Within r2SCAN+rVV10//rev-vdW-DF2, cyclo[CH₂CH₂CH₂CH₂CHCH]* + * → cyclo[CH₂CH₂CH₂CHCHCH]* + H* on RuAl(110) (Al/Ru-terminated) (remark: not checked against measurements; the slab's lower magnetic state isn't used) is found to have a Δ_rE for separately adsorbed species of -0.63 eV. Within rev-vdW-DF2, dissociation of adsorbed AlF₂ into AlF* and F* on Al-terminated ZrAl₃(110) (D0₂₃ structure) (remark: this method puts whole depositions too far uphill) is found to have a Δ_rE for separately adsorbed species of 0.34 eV. CO₂* → CO* + O* over Rh(211) with a CO precoverage of 9.4 per nm² (periodic surface cell of 1.07 square nanometres) was studied in optB88-vdW//rev-vdW-DF2 (remark: not checked against measurements), where its Δ_rE for separately adsorbed species equals 0.50 eV. Cl transfer from adsorbed SiClF₂ to the Mo/Si-terminated tetragonal MoSi₂(110) surface to give SiF₂* and Cl* was studied in RPBE//rev-vdW-DF2 (remark: not checked against measurements), where its Δ_rE for separately adsorbed species equals -0.04 eV. the reaction HfCp2Cl* → HfCpCl* + (Cp)* on Si-terminated HfSi(210) (axes b < c < a) was studied in r2SCAN+rVV10//rev-vdW-DF2 (remark: this method puts whole depositions too far uphill), where its Δ_rE for separately adsorbed species equals -0.42 eV. the reaction CH3CH2OH* → CH2CH2OH* + H* on Mo(110) precovered with 10.7 CO per nm² (1.12 nm² cell) was studied in rev-vdW-DF2 (remark: not checked against measurements), where its Δ_rE for separately adsorbed species equals 0.20 eV. Within HSE06-D3(BJ)//r2SCAN+rVV10 with a ωB97M-V cluster correction, the reaction O-Si(OEt)3* + NH2 → O-Si(OEt)2(OCHMe)* + NH3 (hydrogen abstraction by a radical; following O-H* + Si(OEt)4 → O-Si(OEt)3* + EtOH; the grafted Si is bonded to one O of the surface) on α-cristobalite SiO2(101) with 4.9 single silanols per nm² (1.63 nm² cell) (remark: not checked against measurements) is found to have a reaction energy from separated reactants to separated products of -0.45 eV, an E(adsorbed products before desorption) − E(separated reactants) of -0.70 eV and an energy cost of releasing the product molecule from the surface into the gas phase of 0.24 eV. The reaction Sr-O + H2 → Sr-H + H-O of one molecule with one Sr-O bond in glassy SrTiO₃ (a single bond of length 2.54 Å selected for low TS energy, target Sr bound to 7 O, departing O bound to 1 Ti plus 3 Sr at 100°, 104° and 146° from the bond) was studied in r2SCAN+rVV10 (remark: this method missed its lab check on reaction energies; a learned potential made the glass; other bonds change too; the search is unsure in glasses with a metal; reducing the cations instead may be far more favourable; the attacked bond doesn't fully break), where its E(product) − E(empty glass) − E(free molecule) equals 0.23 eV.